Simulation summary

At the HSE06 at r2SCAN's lattice level, the P_C–C_i pair in 4H-SiC (4H polytype, charge -1, C1 symmetry, local vibrational mode: the 2nd highest of 2) shows a harmonic wavenumber of 1033 cm⁻¹. At the HSE06 level, YMgAg in P-62m (after r2SCAN structural relaxation) shows a Sharvin conductance per unit area through the (0001) plane of 0.656 ×10¹⁵ S/m², a Sharvin conductance per unit area through the (10-10) plane of 0.378 ×10¹⁵ S/m², a Sharvin conductance per unit area through the (11-20) plane of 0.380 ×10¹⁵ S/m² and a Sharvin conductance per unit area through the (10-11) plane of 0.647 ×10¹⁵ S/m². According to r2SCAN+rVV10 with HSE06 band edges + a hydrogenic model with r2SCAN's band mass, the point defect Na_i in rhombohedral Sb2Te3 (under the most favourable growth conditions for the dopant, Δμ_Na = -1.68 eV relative to the elemental phase) (remark: an unsure finite-size correction; a lower state may be missing; not checked against measurements) has a formation energy in the 0 charge state with the Fermi level at the valence band maximum of 0.99 eV. According to PBEsol on r2SCAN geometries, substitutional Y on the Ta site at the maximum of the generalized stacking fault energy (GSFE) curve for 1/2[1-11] slip on the (110) plane in Ta in Im-3m (remark: not checked against measurements) has a segregation energy at the site closest to the fault plane (negative = bound) of -0.535 eV. According to PBEsol on rescaled r2SCAN geometries, the point defect F_i in CuAl2 in I4/mcm (F2 partial pressure of 1 bar, provided no compound precipitates) (remark: not checked against measurements; beyond the dilute limit, so only a formal value) has a log₁₀ solubility of F (F/host atomic ratio) at 100 °C of 33.9, a log₁₀ solubility of F (F/host atomic ratio) at 400 °C of 16.8 and a log₁₀ solubility of F (F/host atomic ratio) at 800 °C of 8.9. According to transition-state theory on rev-vdW-DF2//r2SCAN+rVV10, the reaction O-H* + Ru(tmm)(CO)3 → O-Ru(CO)3(tmm·H)* (Ru(tmm)(CO)3 = tricarbonyl(trimethylenemethane)ruthenium) at a full inhibitor layer of bis(dimethylamino)dimethylsilane (bound by SiMe2(NMe2)2 + H* → SiC4H12N* + C2H7N; 2.3 per nm²), less one molecule per cell, on hydroxylated m-ZrO2(-111) slab carrying 4.5 bridging OH per nm² (surface cell area 1.33 nm², p = 10 Pa) (remark: not checked against measurements; with estimated vibrations) has a log10[k(250 °C)/s⁻¹] for the adsorbed precursor state reacting of 0.3. According to HSE06//r2SCAN+rVV10, amorphous SiO2 with 2.1 OSiMe3 and 2.1 OH per nm² (remark: one small patch, and a learned potential made the glass; the surface is metastable, as it has a lower form; a thin slab's edges, which may be those of its other face) has a vacuum-aligned VBM energy of -7.66 eV. According to LDA, SrTiO3 (perovskite, 4 f.u.) with 1 Bi-for-Sr and 1 Na-for-Sr substitutions (lowest-energy configuration found, zero stress, space group Pm, pseudocubic axes with a ≤ b ≤ c) (remark: the same calculation in r2SCAN+rVV10 missed its lab check; the cell is polar, so this may be a frozen ferroelectric's response; omits the quantum motion that keeps real SrTiO3 non-polar) has a soft-mode frequency (E ∥ a) of 76 cm⁻¹, a soft-mode wavenumber along b of 82 cm⁻¹, a soft-mode wavenumber along c of 76 cm⁻¹, a fraction of the a-axis ionic permittivity due to the soft mode of 0.21, a soft-mode fraction of the ionic dielectric constant along b of 0.26 and a proportion of the ionic dielectric response along c arising from the soft phonon of 0.28. According to transition-state theory on rev-vdW-DF2//r2SCAN+rVV10, the reaction [C2H3O2]* + MoO2Cl2 → Cl* + [C2H3O2]MoO2Cl* at a full inhibitor layer of acetic acid (bound by AcOH + OH* → C2H3O2* + H2O; 5.7 per nm²), less one molecule per cell, on OH-covered wurtzite CoO(0001) (5.7 bridging OH/nm²) as a model for the native oxide on Co (surface cell area 1.40 nm², p = 10 Pa) (remark: not checked against measurements; from a constrained structure, not a true saddle; this method nearly closes the oxide's gap; with estimated vibrations) has a log10[k(400 °C)/s⁻¹] for the adsorbed precursor state reacting of 1.6. At the r2SCAN-D4//PBE0-D3(BJ) level, the gas-phase reaction GaCp + H2O → Ga(OH) + CpH (remark: not checked against measurements; the barrier from the reactants' complex may be much higher) shows a ΔH‡ (298 K), one step, relative to separated reactants of 52.8 kJ mol⁻¹. According to r2SCAN, the H_i–O_i pair in monoclinic Ga2O3 (charge +1, at a 3-fold site of O, C1 symmetry, local vibrational mode: the 2nd highest of 4, a bend or wag of H across its bond to O) has a KE(defect H)/KE(mode) of 0.96. At the PBEsol on HSE06 geometries level, the Sn_In–V_In pair in InGaZnO4 in P2/m (Ga and Zn ordered in rows, charge -1, spin 1/2, on the In site with 6 O at a mean 2.19 Å and the In site with 6 O at a mean 2.19 Å, about C1 symmetry, nucleus: Zn with 5 O at 1.97 to 2.20 Å, 2.02 Å from the atom with the most spin) shows a CQ(⁶⁷Zn) of -12.3 MHz and a Voronoi spin population of the atom of 0.041 electrons. At the r2SCAN on HSE06 geometries level, the point defect Ti_i in diamond cubic Si in Fd-3m (charge +2, spin 1, about C3v symmetry, nucleus: Si with 4 Si at 2.34 to 2.47 Å and 1 Ti at 2.48 Å, 2.48 Å from the atom with the most spin, mean of 3 alike) (remark: the isotropic part lacks core polarization) shows an A_iso(²⁹Si) of 14.9 MHz and a b(²⁹Si) (A∥ = a + 2b) of -1.44 MHz. At the rev-vdW-DF2 level, the decomposition of surface-bound SiCl2 to surface-bound SiCl and chlorine adatom on Rh(111) (remark: not checked against measurements) shows a reaction energy at infinite separation of the adsorbed species of -0.59 eV. According to harmonic transition-state theory on optB88-vdW//rev-vdW-DF2, Hf(HBr)(NH)* formation from Hf(NH2)Br* on Hf/N-terminated HfN(100) (remark: the same calculation in rev-vdW-DF2 missed its lab check on barriers; the program warned about an electronic state; probably too high; only an estimate, as no saddle converged) has a log10(kf/s⁻¹) at 200 °C of -16.1, a log10(kf/s⁻¹) at 300 °C of -10.7 and a log10(kf/s⁻¹) at 400 °C of -6.9. At the r2SCAN+rVV10 level, the band of the antisymmetric C-H stretch of CH3 bonded to N (the higher in wavenumber of 2 such; 2 modes per cell) at the reacting site after the step O-H* + SiMe2(NMe2)2 → O-SiMe2(NMe2)* + HNMe2 on hydroxylated alpha-Al2O3 (0001) carrying 15.3 × 10¹⁴ bridging OH/cm² (simulation cell of 1.4 nm²) (remark: such values missed their lab check in r2SCAN+rVV10; the product may have lower forms) shows a harmonic wave number of the lowest-energy mode in the band of 3095 cm⁻¹ and a harmonic wavenumber of the highest mode in the band of 3115 cm⁻¹. According to r2SCAN + a Boltzmann size-effect model, TiRh3 in Pm-3m ((110)-oriented single crystal, current direction [001], completely diffuse boundary scattering at the surfaces) (remark: not checked against measurements; its bulk resistivity comes from a calculation that missed its lab check) has a ρ(295 K) of a square wire, w = h = 5 nm of 25.4 uOhm cm, a ρ(295 K) of a square wire, w = h = 10 nm of 18.7 uOhm cm and a ρ(295 K) of a square wire, w = h = 20 nm of 15.3 uOhm cm. According to RPBE//rev-vdW-DF2, the reaction HCl* → Cl* + H* on Ir(111) precovered with 5.8 CO per nm² (1.03 nm² cell) (remark: not checked against measurements) has a reaction energy at infinite separation of the adsorbed species of -0.58 eV. According to r2SCAN+rVV10, La,F-codoped polar orthorhombic Hf0.5Zr0.5O2 (Pca2₁) with La on 6.25% of cation sites and F on 3.12% of anion sites (σ = 0, Hf15Zr15La2O62F2 SQS (one configuration), homogeneous P reversal through Pbcm, O anions traversing the metal planes) has a volume per cation site at the transition state of 33.67 Å3 and a calculated E_gap (at the transition state) of 4.50 eV. At the RPBE//rev-vdW-DF2 level, the reaction CH3CH2C(O)CHCHCHC* → CH3CH2C(O)CHCCHC* + H* on Ru(0001) (remark: not checked against measurements) shows a reaction energy at infinite separation of the adsorbed species of -0.18 eV. At the optB88-vdW//r2SCAN+rVV10 level, the reaction N-H* + Ru(EtCp)(dmpd) → N-Ru(EtCp)* + Hdmpd (Ru(EtCp)(dmpd) = (2,4-dimethylpentadienyl)(ethylcyclopentadienyl)ruthenium) on non-crystalline Si3N4 with 4.3 surface NH2 and 4.3 surface NH per square nanometer (supercell area of 1.16 nm²) (remark: r2SCAN+rVV10 missed its lab check on barriers; crowded by its periodic images; its edge-sharing tetrahedra may be unusually reactive; one patch of a glass that a learned potential made; the saddle may be that of another motion; the slab has a lower form) shows an activation energy from the adsorbed state of 1.18 eV and a transition-state energy relative to the separated reactants of 0.06 eV. At the PBEsol on HSE06 geometries level, the point defect H_i in cubic GaAs (charge 0, spin 1/2, about C3v symmetry, nucleus: As with 1 H at 1.71 Å and 3 Ga at 2.42 Å, with the most spin) (remark: this charge is never the stable one; the isotropic part lacks core polarization; in a test radical the isotropic part was over 25% off the all-electron value) shows an isotropic hyperfine coupling to arsenic-75 of 157 MHz and a b(⁷⁵As) (anisotropic hf term, A∥ = a + 2b) of 94.1 MHz. According to ωB97M-V//ωB97X-D3(BJ), gaseous PCl2(OiPr) (name: dichloro(isopropoxy)phosphine) (remark: not checked against measurements) has a vertical ionisation energy (VIE) of 10.02 eV, an ionization energy (adiabatic) of 9.12 eV, an adiabatic electron affinity of 0.77 eV and an anion vertical detachment energy of 3.19 eV. According to r2SCAN + SOC, cubic Laves phase CaPd2 (after r2SCAN structural relaxation) has a Sharvin conductance per unit area through the (001) plane of 0.466 ×10¹⁵ S/m², a Sharvin conductance per unit area through the (110) plane of 0.469 ×10¹⁵ S/m² and a Sharvin conductance per unit area through the (111) plane of 0.460 ×10¹⁵ S/m². At the transition-state theory on rev-vdW-DF2//r2SCAN+rVV10 (no better than guessing on published processes) level, the initial uptake of (cyclopentadienyl)tris(dimethylamido)hafnium after the inhibitor benzaldehyde (100 Pa; a layer with a one-molecule gap in each cell wherever it stays) on clean W(110) compared with amorphous SiO2 with an OH density of 4.1 nm⁻² (at 10 Pa precursor) (remark: this method missed its lab check on sticking probabilities; first steps on ideal surfaces, not a film's selectivity; one patch of a glass that a learned potential made; the slab has a lower form; this approach missed its lab check on selectivity; uptake on W(110) may be too high) shows a decadic logarithm of the uptake rate ratio r(W(110))/r(SiO2) at 150 °C of 0.0, a decadic logarithm of the uptake rate ratio r(W(110))/r(SiO2) at 250 °C of 0.0 and a decadic logarithm of the uptake rate ratio r(W(110))/r(SiO2) at 350 °C of 0.0. At the ωB97M-V//ωB97X-D3(BJ) level, the gas-phase dissociative ionization e⁻ + AlH2(iBu) → AlH(iBu)⁺ + H + 2 e⁻ (remark: not checked against measurements) shows a thermochemical threshold at 0 K of 9.63 eV. According to r2SCAN ΔSCF on HSE06 geometries, an O atom (bonded to 3 Hf at 2.00 to 2.08 Å; 2.4 Å from the defect's centre; 5.1 Å into the amorphous HfO2 from the interface) at an O vacancy (charge 0; 5.5 Å into the amorphous HfO2 from the interface) in a stack of a-HfO2/a-SiO2 stack (remark: atoms' shifts narrowly missed their lab check; one small model of the interface) has an O 1s BE shift (reference: mean peak position inside the amorphous HfO2, defect absent) of -0.02 eV. At the ωB97M-V/SMD//B3LYP-D4 with no outer waters level, [AsO2(OH)2]⁻ + H4SiO4 = [AsO2(H3SiO4)(OH)]⁻ + H2O (aqueous) (ligand, in any protonation state: silicate) (remark: not checked against measurements, and ωB97M-V/SMD's mean absolute error on binding constants is 8.1 log units) shows a log10 equilibrium constant (25 °C) of -0.4 and a standard Gibbs free energy change for the reaction at 25 °C of 2.5 kJ mol⁻¹. At the r2SCAN on HSE06 geometries level, the point defect Cu_Ti in anatase TiO2 in I41/amd (charge +2, spin 5/2, about Cs symmetry, nucleus: O with 1 Cu at 2.01 Å and 2 Ti at 2.08 to 2.16 Å, 2.01 Å from the atom with the most spin, mean of 2 alike) (remark: a lower, rearranged state exists; in a test radical the isotropic part was over 25% off the all-electron value) shows an isotropic part of the ¹⁷O hyperfine tensor of -28.3 MHz and an anisotropic ¹⁷O hyperfine coupling constant b (A∥ = a + 2b) of -21.4 MHz. According to r2SCAN+rVV10, w-Al0.67Sc0.33N:Y with Y at 12.5% of cation sites (zero external stress, single Al26Sc16Y6N48 SQS cell, concerted ferroelectric switching via layered hexagonal geometry) (remark: not checked against measurements) has a ferroelectric switching barrier of 93.0 meV per formula unit and an energy difference between the reversed and initial states at fixed dopant positions of 8.6 meV per formula unit. According to RPBE, Ti substituting for Si at the asymmetric 82° grain boundary (-1 3 -2)/(-1 0 1) in C54 TiSi2 (lowest arrangement found, 2.48 antisite atoms per nm², with a the shortest axis and c the longest) (remark: not checked against measurements) has a per-antisite average segregation energy relative to a bulk TiSi2 substitutional site (negative values favour segregation) of -1.66 eV. According to ωB97M-V//ωB97X-D3(BJ), the gas-phase dissociation Ta(SiCl3)Cl4⁺ (rearranged) → Ta(SiCl3)Cl3⁺ (rearranged) + Cl (remark: not checked against measurements) has a ΔE_diss(0 K) of 2.90 eV.